Computed values

* YMn2B2 [I4/mmm, #139]: PBEsol maximum on-site magnetic moment 1.25 μB, μ_0M_s 0.00 T, magnitude of the spin polarisation of the Fermi-level density of states 0.0 %, E(lowest non-FM order) − E(FM) -13 meV per magnetic atom
* Fe4O5 [Cmcm]: PBE+U maximum on-site magnetic moment 3.82 μB, μ_0M_s 0.25 T, E(lowest non-FM order) − E(FM) -115 meV per magnetic atom
* tantalum iron germanide (TaFeGe) [P4/nmm, no. 129]: r2SCAN maximum on-site magnetic moment 2.73 μB, μ_0M_s 0.00 T, magnitude of the spin polarisation of the Fermi-level density of states 0.0 %, E(lowest non-FM order) − E(FM) -19.9 meV per magnetic atom
* manganese vanadium oxide (Mn$_{2}$VO$_{4}$) [I4$_{1}$/amd, no. 141]: r²SCAN+U maximum on-site magnetic moment 4.17 μB, μ_0M_s 0.00 T, E(lowest non-FM order) − E(FM) -18.9 meV per magnetic atom
* MnICl [Pmm2, no. 25]: r²SCAN+U maximum on-site magnetic moment 4.35 μB, μ_0M_s 0.00 T, E(lowest non-FM order) − E(FM) -34 meV per magnetic atom
* Ta$_{2}$Eu$_{2}$O$_{7}$Cl$_{2}$ [C2/m, no. 12]: r2SCAN (remark: the magnetic order is undecided) maximum on-site magnetic moment 6.00 μB, μ_0M_s 0.74 T, E(lowest non-FM order) − E(FM) 1 meV per magnetic atom
* calcium manganese platinum oxide (CaMn$_{2}$PtO$_{6}$) [Cmmm, no. 65]: r²SCAN+U maximum on-site magnetic moment 2.92 μB, μ_0M_s 0.65 T, magnitude of the spin polarisation of the Fermi-level density of states 57 %, E(lowest non-FM order) − E(FM) 12.1 meV per magnetic atom
* Rb2KCuCl6 [P21/c]: r²SCAN+rVV10 maximum on-site magnetic moment 0.85 μB, μ_0M_s 0.00 T, E(lowest non-FM order) − E(FM) -3 meV per magnetic atom
* lithium europium ytterbium antimonide (Li$_{2}$EuYbSb$_{2}$) [Pmn2$_{1}$, no. 31]: r2SCAN maximum on-site magnetic moment 6.90 μB, μ_0M_s 0.55 T, magnitude of the spin polarisation of the Fermi-level density of states 95 %, E(lowest non-FM order) − E(FM) 6 meV per magnetic atom
* ZrFeIr$_{2}$Pt$_{2}$ intermetallic [I4/mmm, no. 139]: r2SCAN maximum on-site magnetic moment 3.22 μB, μ_0M_s 0.00 T, magnitude of the spin polarisation of the Fermi-level density of states 0.0 %, E(lowest non-FM order) − E(FM) -83.5 meV per magnetic atom
* silver nickel fluoride (Ag$_{3}$Ni$_{2}$F$_{7}$) [I4/mmm, no. 139]: r²SCAN+U maximum on-site magnetic moment 1.72 μB, μ_0M_s 0.00 T, E(lowest non-FM order) − E(FM) -66 meV per magnetic atom
* silver platinum fluoride (AgPtF$_{6}$) [P$\bar{1}$, no. 2]: r2SCAN maximum on-site magnetic moment 0.49 μB, μ_0M_s 0.11 T, E(lowest non-FM order) − E(FM) 3 meV per magnetic atom
* C14 Re$_{2}$Gd: r2SCAN maximum on-site magnetic moment 7.11 μB, μ_0M_s 1.44 T, magnitude of the spin polarisation of the Fermi-level density of states 19 %, E(lowest non-FM order) − E(FM) 13 meV per magnetic atom
* YFe$_{3}$Co$_{2}$ intermetallic [Cmmm, no. 65]: r2SCAN maximum on-site magnetic moment 2.79 μB, μ_0M_s 1.43 T, magnitude of the spin polarisation of the Fermi-level density of states 54 %, E(lowest non-FM order) − E(FM) 139 meV per magnetic atom
* Cu$_{8}$AsP$_{7}$O$_{28}$ [P1, no. 1]: r2SCAN (remark: the magnetic order is undecided) maximum on-site magnetic moment 0.72 μB, μ_0M_s 0.00 T, E(lowest non-FM order) − E(FM) -21 meV per magnetic atom
* cesium rubidium cobalt oxide (CsRbCo$_{2}$O$_{5}$) [R3, no. 146]: r2SCAN maximum on-site magnetic moment 2.64 μB, μ_0M_s 0.00 T, E(lowest non-FM order) − E(FM) -576.3 meV per magnetic atom